Simulation summary

Task: estimate the hybrid DFT (HSE06) result for Zn₂Sn₂Sb₃P (space group C2, No. 5).
Answer: hole Fermi surface complexity factor (HSE06) 1.2, smallest principal hole effective mass (HSE06) 0.10 m_e, mh* in the heaviest direction (HSE06) 0.83 m_e, minimum vertical separation between the two highest valence bands near the VBM (HSE06) 0.11 eV, assured hole complexity factor calculated with the HSE06 hybrid functional 1.2 and assured hole density-of-states effective mass (HSE06) 0.21 m_e

Task: estimate the DFT (r2SCAN) result for V₅Si₃N (0001) (space group P6₃/mcm, No. 193).
Answer: vacuum work function 3.7 eV

Q: What does DFT (r2SCAN) give for LaAl₁₁ (1 0 0) (space group I4₁/amd, No. 141)?
A: The vacuum work function is 3.6 eV.

Q: What does hybrid DFT (HSE06) give for Cu₂HgGeSe₃S (space group Cm, No. 8)?
A: The computed band-gap energy is 0.7 eV.

Q: What does DFT (r2SCAN) give for Ba₂Nb₅O₉ (0 0 1) (space group P4/mmm, No. 123)?
A: The F adsorption energy (r2SCAN) is -2.624 eV.

Q: What does DFT (r2SCAN) give for a neutral S vacancy in ZnAlAsS (space group R3m) (S-rich)?
A: The E_form is 4.2 eV.

Task: estimate the DFT (r2SCAN) result for Ta₂Co (space group I4/mcm, No. 140).
Answer: ρ 15.23 g cm⁻³, energy relative to competing phases -39 meV per atom, cohesion energy 7.06 eV per atom and density of states at the Fermi energy 0.80 per eV per atom

Task: estimate the DFT (r2SCAN) result for Mg₂Cd₂TeSe₃ (space group C2, No. 5).
Answer: shear modulus 16 GPa and Young's modulus (Y) 42 GPa

Q: What does DFT-PBEsol give for ScNi₂Al (space group Fm3̄m, No. 225)?
A: The ρ is 5.88 g cm⁻³, the energy relative to competing phases is -6 meV per atom and the density of states at the Fermi energy is 0.56 per eV per atom.

Task: estimate the DFT (r2SCAN) result for the (110) surface of AcAu2Cd4 (space group P42/mnm).
Answer: specific surface energy 0.8 J/m^2

Q: What does r²SCAN, against HSE06's band edges give for the point defect Scᵢ in ScGa₃N₄ (space group Cm, No. 8)?
A: The deepest defect energy level (above the VBM or below the CBM, whichever is closer) is 1.16 eV.

Q: What does DFT (r2SCAN) give for SrPd2Sb2 (space group P4/nmm)?
A: The volume is 23 Å3/atom.

Task: estimate the hybrid DFT (HSE06) result for RbCu₃Te₂ (space group C2/m, No. 12).
Answer: computed minimum direct band gap 1.09 eV

Task: estimate the DFT (r2SCAN) result for TmRh₃B (2 2 1) (space group Pm3̄m, No. 221).
Answer: specific surface energy 2.4 J/m^2

Q: What does r²SCAN+rVV10 give for Cd₅TeSe₄ (2 1 0) (space group I4̄, No. 82)?
A: The specific surface energy is 0.5 J/m^2.

Q: What does a hydrogen-like model (on r²SCAN's band mass) give for the point defect Fᵢ in Cu₂CdGeTe₂S₂ (space group C2, No. 5) (remark: a hydrogen-like estimate)?
A: The acceptor ionization energy is 0.04 eV and the deepest defect energy level (above the VBM or below the CBM, whichever is closer) is 0.04 eV.

Task: estimate the DFT (r2SCAN) result for Nb₈Al₁₆C₂₀F (space group R3̄m, No. 166) (non-spin-polarized).
Answer: volume 11 Å3/atom

Task: estimate the DFT (r2SCAN) result for NbSi23O48 (space group P1).
Answer: ρ 2.66 g cm⁻³, energy relative to competing phases 31 meV per atom and cohesion energy 6.45 eV per atom

Q: What does DFT (r2SCAN) give for a dilute Sn solute in Y15SnSi16 (space group Cmm2) (remark: with the Sn on Si)?
A: The solution energy E_sol of the solute is -0.83 eV, the dopant solution energy at the solubility limit is 0.44 eV, the impurity relaxation volume Ω_rel is 11.6 Å3 and the dopant–vacancy binding energy is 0.24 eV.

Task: estimate the DFT (r2SCAN) result for ScZr₄N₅ (space group C2/m, No. 12).
Answer: shear modulus 163 GPa and Young's modulus (Y) 403 GPa

Q: What does DFT (r2SCAN) give for Cu₂BeSnS₄ (space group I4̄2m, No. 121)?
A: The volume is 18 Å3/atom.

Task: estimate the r²SCAN+rVV10 result for Sc₃Sb₂Te (space group Immm, No. 71).
Answer: total magnetic moment per atom 0.0 Bohr magnetons per atom

Q: What does DFT (r2SCAN) give for Hf₅Te (space group C2/m, No. 12)?
A: The shear modulus is 37 GPa and the Young's modulus (Y) is 100 GPa.

Task: estimate the r²SCAN+rVV10 result for Sc₃PbC (space group Pm3̄m, No. 221).
Answer: formation energy -0.8 eV per atom